Calculated properties

Calculations on TiYO3 in Cc, No. 9 (evaluated at temperature T = 300 K) with r2SCAN+U yield a 50% quantile of the κL-weighted phonon frequency distribution of 61 cm^-1 and a 90% quantile of the κL-weighted phonon frequency distribution of 152 cm^-1. Calculations on Ni2PdF6 in P-31m (at 300 K) with r2SCAN+U yield a 50% quantile of the κL-weighted phonon frequency distribution of 65 cm^-1 and a 90% quantile of the κL-weighted phonon frequency distribution of 157 cm^-1. Calculations on MoSnO4 in I41md, No. 109 (evaluated at temperature T = 600 K) with r2SCAN yield a 50% quantile of the κL-weighted phonon frequency distribution of 90 cm^-1 and a 90% quantile of the κL-weighted phonon frequency distribution of 209 cm^-1. Calculations on PbSrGeO4 in P212121, No. 19 (evaluated at temperature T = 600 K) with r2SCAN yield a 50% quantile of the κL-weighted phonon frequency distribution of 32 cm^-1 and a 90% quantile of the κL-weighted phonon frequency distribution of 163 cm^-1. With r2SCAN, we obtain for Co23B6 in Fm-3m (at 300 K) a 50% quantile of the κL-weighted phonon frequency distribution of 72 cm^-1 and a 90% quantile of the κL-weighted phonon frequency distribution of 172 cm^-1. With r2SCAN, we obtain for CrAlBiO6 in P42nm, No. 102 (evaluated at temperature T = 300 K) a 50% quantile of the κL-weighted phonon frequency distribution of 73 cm^-1 and a 90% quantile of the κL-weighted phonon frequency distribution of 221 cm^-1. With r2SCAN+rVV10, we obtain for Sr3SeS2 in P-3m1, No. 164 (evaluated at temperature T = 300 K) a 50% quantile of the κL-weighted phonon frequency distribution of 68 cm^-1 and a 90% quantile of the κL-weighted phonon frequency distribution of 124 cm^-1. With r2SCAN+rVV10, we obtain for Sn5Se4 in P21/c (at 300 K) a 50% quantile of the κL-weighted phonon frequency distribution of 21 cm^-1 and a 90% quantile of the κL-weighted phonon frequency distribution of 69 cm^-1. With r2SCAN+rVV10, we obtain for InSbS in C2/m, No. 12 (evaluated at temperature T = 300 K) a 50% quantile of the κL-weighted phonon frequency distribution of 35 cm^-1 and a 90% quantile of the κL-weighted phonon frequency distribution of 78 cm^-1. With r2SCAN, we obtain for Y2TeO6 in P212121, No. 19 (evaluated at temperature T = 300 K) a 50% quantile of the κL-weighted phonon frequency distribution of 59 cm^-1 and a 90% quantile of the κL-weighted phonon frequency distribution of 117 cm^-1. Calculations on InZnON in Pmc21, No. 26 (evaluated at temperature T = 600 K) with r2SCAN yield a 50% quantile of the κL-weighted phonon frequency distribution of 51 cm^-1 and a 90% quantile of the κL-weighted phonon frequency distribution of 138 cm^-1. With r2SCAN+rVV10, we obtain for TeO3 in C2/m, No. 12 (evaluated at temperature T = 600 K) a 50% quantile of the κL-weighted phonon frequency distribution of 67 cm^-1 and a 90% quantile of the κL-weighted phonon frequency distribution of 194 cm^-1. Calculations on D019 Co3Mo (evaluated at temperature T = 600 K) with r2SCAN yield a 50% quantile of the κL-weighted phonon frequency distribution of 155 cm^-1 and a 90% quantile of the κL-weighted phonon frequency distribution of 226 cm^-1. With r2SCAN, we obtain for Ti7Ga2O6 in C2/m, No. 12 (evaluated at temperature T = 600 K) a 50% quantile of the κL-weighted phonon frequency distribution of 90 cm^-1 and a 90% quantile of the κL-weighted phonon frequency distribution of 227 cm^-1. Calculations on TlIn3S5 in C2/m (at 300 K) with r2SCAN yield a 50% quantile of the κL-weighted phonon frequency distribution of 54 cm^-1 and a 90% quantile of the κL-weighted phonon frequency distribution of 193 cm^-1. Calculations on Al2TeS4 in I4/m, No. 87 (evaluated at temperature T = 300 K) with r2SCAN yield a 50% quantile of the κL-weighted phonon frequency distribution of 51 cm^-1 and a 90% quantile of the κL-weighted phonon frequency distribution of 182 cm^-1. With r2SCAN, we obtain for Ca2Ge7O16 in P-4b2, No. 117 (evaluated at temperature T = 300 K) a 50% quantile of the κL-weighted phonon frequency distribution of 77 cm^-1 and a 90% quantile of the κL-weighted phonon frequency distribution of 259 cm^-1. With r2SCAN+rVV10, we obtain for PdK2Se2 in Immm, No. 71 (evaluated at temperature T = 300 K) a 50% quantile of the κL-weighted phonon frequency distribution of 49 cm^-1 and a 90% quantile of the κL-weighted phonon frequency distribution of 111 cm^-1. Calculations on WAl12 in Im-3 (at 600 K) with r2SCAN yield a 50% quantile of the κL-weighted phonon frequency distribution of 78 cm^-1 and a 90% quantile of the κL-weighted phonon frequency distribution of 246 cm^-1. With r2SCAN+rVV10, we obtain for ZrTe5 in Cmcm, No. 63 (evaluated at temperature T = 600 K) a 50% quantile of the κL-weighted phonon frequency distribution of 35 cm^-1 and a 90% quantile of the κL-weighted phonon frequency distribution of 96 cm^-1. Calculations on Ra2MgCl6 in P21/c (at 300 K) with r2SCAN+rVV10 yield a 50% quantile of the κL-weighted phonon frequency distribution of 26 cm^-1 and a 90% quantile of the κL-weighted phonon frequency distribution of 169 cm^-1. With r2SCAN, we obtain for BaAuO2 in C2/m (at 300 K) a 50% quantile of the κL-weighted phonon frequency distribution of 50 cm^-1 and a 90% quantile of the κL-weighted phonon frequency distribution of 158 cm^-1. With r2SCAN+rVV10, we obtain for CdIn4As4Se in R3m (at 600 K) a 50% quantile of the κL-weighted phonon frequency distribution of 32 cm^-1 and a 90% quantile of the κL-weighted phonon frequency distribution of 80 cm^-1. Calculations on V4O7F5 in P1, No. 1 (evaluated at temperature T = 300 K) with r2SCAN+U yield a 50% quantile of the κL-weighted phonon frequency distribution of 89 cm^-1 and a 90% quantile of the κL-weighted phonon frequency distribution of 220 cm^-1. With r2SCAN, we obtain for RuSbO4 in P21/c, No. 14 (evaluated at temperature T = 300 K) a 50% quantile of the κL-weighted phonon frequency distribution of 99 cm^-1 and a 90% quantile of the κL-weighted phonon frequency distribution of 217 cm^-1. With r2SCAN+rVV10, we obtain for Sr2Ba2P2O in I4/mmm, No. 139 (evaluated at temperature T = 300 K) a 50% quantile of the κL-weighted phonon frequency distribution of 38 cm^-1 and a 90% quantile of the κL-weighted phonon frequency distribution of 204 cm^-1. Calculations on AuAgSr2O4 in C2/m, No. 12 (evaluated at temperature T = 300 K) with r2SCAN yield a 50% quantile of the κL-weighted phonon frequency distribution of 54 cm^-1 and a 90% quantile of the κL-weighted phonon frequency distribution of 160 cm^-1. Calculations on CuCo2As2O8 in P-1, No. 2 (evaluated at temperature T = 600 K) with r2SCAN+U yield a 50% quantile of the κL-weighted phonon frequency distribution of 61 cm^-1 and a 90% quantile of the κL-weighted phonon frequency distribution of 165 cm^-1. With r2SCAN, we obtain for Pd3Si in Pnma (at 300 K) a 50% quantile of the κL-weighted phonon frequency distribution of 56 cm^-1 and a 90% quantile of the κL-weighted phonon frequency distribution of 138 cm^-1. With r2SCAN, we obtain for SrSiN2 in P21/c (at 600 K) a 50% quantile of the κL-weighted phonon frequency distribution of 126 cm^-1 and a 90% quantile of the κL-weighted phonon frequency distribution of 663 cm^-1. Calculations on AlAgS2 in Pna21, No. 33 (evaluated at temperature T = 300 K) with r2SCAN yield a 50% quantile of the κL-weighted phonon frequency distribution of 31 cm^-1 and a 90% quantile of the κL-weighted phonon frequency distribution of 339 cm^-1. With r2SCAN, we obtain for CuTm2B4O10 in P21/c, No. 14 (evaluated at temperature T = 300 K) a 50% quantile of the κL-weighted phonon frequency distribution of 65 cm^-1 and a 90% quantile of the κL-weighted phonon frequency distribution of 298 cm^-1.